Within GGA-PBEsol, a sheet of Sn2SeTe (+2% biaxial strain in its plane) is found to have a harmonic average of the effective mass of holes over crystal directions of 0.141 mₑ, an E<sub>strained</sub> − E<sub>unstrained</sub> of 6.696 meV atom⁻¹ and an avg. in-plane σ<sub>2D</sub> (tension > 0) of 1.056 N/m.

As<sub>3</sub>In<sub>4</sub>P (Amm2) was studied in rSCAN (remark: doubtful: the gap is so narrow that the bands may be inverted), where its harmonic average of the effective mass of holes over crystal directions equals 0.062 mₑ.

Within GGA-PBEsol, NaRbSe<sub>2</sub>Zn (C2/c) (at the lattice parameters of RbNaZnS<sub>2</sub>) is found to have a harmonic average of the effective mass of holes over crystal directions of 0.559 mₑ.

Within LAK, BaGa2In2O7 (R32) (remark: doubtful) is found to have a harmonic average of the effective mass of holes over crystal directions of 6.162 mₑ.

Within rVV10, C<sub>4</sub>H<sub>5</sub>N<sub>3</sub>O<sub>2</sub> (P1) is found to have a harmonic average of the effective mass of holes over crystal directions of 1.477 mₑ.

Within DFT-LDA, HgMg<sub>4</sub>PbSe<sub>4</sub>Te<sub>2</sub> (Cm) (ε<sub>biax</sub> = +1.5% in the (010) plane) is found to have a harmonic average of the effective mass of holes over crystal directions of 0.786 mₑ.

Within HISS, Mn4Si7 (P-4c2) (+0.8% uniaxial strain along [001]) (remark: doubtful) is found to have a harmonic average of the effective mass of holes over crystal directions of 1.074 mₑ.

Within rVV10, C<sub>2</sub>H<sub>6</sub>Zn (P2<sub>1</sub>/c) (at p = 2 GPa) (remark: doubtful: it relaxed to a cell whose proportions differ from the given one's by over 8%) is found to have a harmonic average of the effective mass of holes over crystal directions of 1.754 mₑ.

F<sub>3</sub>Xe (P2<sub>1</sub>/c) was studied in rVV10 (remark: doubtful), where its harmonic average of the effective mass of holes over crystal directions equals 5.586 mₑ.

Within GGA-PBEsol, Li<sub>4</sub>S<sub>4</sub>Zr (I-42m) is found to have a harmonic average of the effective mass of holes over crystal directions of 1.522 mₑ, a Voigt–Reuss–Hill shear modulus of 13.12 GPa, a Young's modulus E in the Hill approximation of 33.80 GPa, an elastic stiffness c11 of 59.50 GPa and an elastic stiffness c12 of 14.43 GPa.

C<sub>2</sub>LiN<sub>3</sub> (Cmcm) was studied in HSE06+D3(BJ) (remark: doubtful), where its harmonic average of the effective mass of holes over crystal directions equals 2.397 mₑ.

C10H4F3NO2S (P21/c) (at 8 GPa) was studied in r2SCAN+D3(BJ) (remark: doubtful), where its harmonic average of the effective mass of holes over crystal directions equals 4.324 mₑ.